Computed values

compound & space group & system & theory & conduction band minimum below the vacuum level [eV] \\
\hline
Zn$_3$SO$_2$ (110) surface & Cmc2$_1$ & 5.1 Å film & HSE06@PBE & 3.98 \\